First-principles data

We ran optB88-vdW//r2SCAN+rVV10 on the reaction Ru(tmm)(CO)3 → Ru(tmm)(CO)3* (between the inhibitors; Ru(tmm)(CO)3 = tricarbonyl(trimethylenemethane)ruthenium) at a full inhibitor layer of (dimethylamino)dimethyl(octyl)silane (bound by SiMe2(nOct)(NMe2) → SiC12H28N* + ½ H2; 1.9 per nm²) on bare Ru(0001) slab (1.57 nm² surface unit cell) (remark: not checked against measurements) and found that its reaction energy with the products still adsorbed, referenced to the separated reactants is -2.46 eV. We ran optB88-vdW//r2SCAN+rVV10 on the reaction MoH(C5H5)2* + H2 → MoH2(C5H5)* + CpH on TiN(111), with a full layer of O in the places of the next N, and H on one O in three, carrying the product of O-H* + MoCp2H2 → O-MoH(C5H5)2* + H2 (0.93 nm² surface unit cell) (remark: not checked against measurements; the precursor's own reaction is doubtful; the reference surface relaxed to a lower form) and found that its overall reaction energy, separated reactants to separated products is 0.05 eV. When the reaction O-H* + Hf(NMe2)4 → O-Hf(NMe2)3* + HNMe2 (Hf(NMe2)4 = tetrakis(dimethylamido)hafnium) at a full inhibitor layer of benzotriazole (bound by benzotriazole + OH* → C6H4N3* + H2O; 4.2 per nm²), less one molecule per cell, on amorphous HfO2 surface bearing 6.7 OH groups per nm² (1.19 nm² surface unit cell) is calculated with ωB97M-V//r2SCAN+rVV10 (remark: not checked against measurements; a surface atom is drawn up, over an unknown barrier; one patch of a glass that a learned potential made), the reaction energy with the products still adsorbed, referenced to the separated reactants is 0.41 eV and the overall reaction energy, separated reactants to separated products is -0.12 eV. We ran rev-vdW-DF2//r2SCAN+rVV10 on the reaction Hf(NMe2)4 → C8H23HfN4* + H* (by C-H scission; Hf(NMe2)4 = tetrakis(dimethylamido)hafnium) at a full inhibitor layer of (3-aminopropyl)triethoxysilane (bound by APTES → SiC7H18NO2* + C2H5O*; 1.3 per nm²) on bare W(110) slab (1.48 nm² surface unit cell) (remark: not checked against measurements; a product has no bond to the surface, and might desorb; the reference layer relaxed to a lower form) and found that its reaction energy with the products still adsorbed, referenced to the separated reactants is 0.42 eV. When the reaction Mo(cht)(CO)3 → C10H7MoO3* + H* (by C-H scission, and then H2O leaves to the gas, taking the surface's OH with it; Mo(cht)(CO)3 = tricarbonyl(cycloheptatriene)molybdenum) on wurtzite-type CoO(0001) surface with a bridging OH coverage of 5.7 nm⁻² (model of the native oxide of Co) (1.40 nm² surface unit cell) is calculated with rev-vdW-DF2//r2SCAN+rVV10 (remark: not checked against measurements; this method nearly closes the oxide's gap), the reaction energy with the products still adsorbed, referenced to the separated reactants is -0.30 eV, the overall reaction energy, separated reactants to separated products is 0.48 eV and the energy required to desorb the gaseous product is 0.79 eV. We ran rev-vdW-DF2//r2SCAN+rVV10 on the reaction O-H* + Ru(tmm)(CO)3 → O-Ru(CO)3(tmm·H)* (Ru(tmm)(CO)3 = tricarbonyl(trimethylenemethane)ruthenium) at a full inhibitor layer of bis(dimethylamino)dimethylsilane (bound by SiMe2(NMe2)2 + H* → SiC4H12N* + C2H7N; 2.0 per nm²), less one molecule per cell, on amorphous MoO3 with 4.1 OH/nm² (model of the native oxide on Mo) (1.46 nm² surface unit cell) (remark: not checked against measurements; one patch of a glass that a learned potential made) and found that its reaction energy with the products still adsorbed, referenced to the separated reactants is -1.14 eV. When the reaction O-H* + Mo(NMe2)4 → O-Mo(NMe2)3* + HNMe2 (Mo(NMe2)4 = tetrakis(dimethylamido)molybdenum) at a full inhibitor layer of bis(dimethylamino)dimethylsilane (bound by SiMe2(NMe2)2 + H* → SiC4H12N* + C2H7N; 2.1 per nm²) on amorphous SiO2 surface bearing 4.1 OH groups per nm² (1.45 nm² surface unit cell) is calculated with HSE06-D3(BJ)//r2SCAN+rVV10 (remark: not checked against measurements; one patch of a glass that a learned potential made; the slab has a lower form), the reaction energy with the products still adsorbed, referenced to the separated reactants is -0.05 eV and the overall reaction energy, separated reactants to separated products is 0.26 eV. We ran optB88-vdW//r2SCAN+rVV10 on the reaction HfCpCl3 → Hf(C5H5)Cl2* + Cl* (HfCpCl3 = trichloro(cyclopentadienyl)hafnium) at a full inhibitor layer of acetic acid (bound by AcOH → C2H3O2* + ½ H2; 6.7 per nm²) on bare Cu(111) slab (1.48 nm² surface unit cell) (remark: not checked against measurements; the inhibitors move aside, over an unknown barrier) and found that its reaction energy with the products still adsorbed, referenced to the separated reactants is -0.93 eV. We ran optB88-vdW//r2SCAN+rVV10 on the reaction Ru(tmm)(CO)3 → Ru(tmm)(CO)2* + CO (Ru(tmm)(CO)3 = tricarbonyl(trimethylenemethane)ruthenium) on β-Si3N4(0001) with 6.0 Si-H and 6.0 NH per nm² (1.50 nm² cell) (remark: not checked against measurements) and found that its overall reaction energy, separated reactants to separated products is 0.94 eV.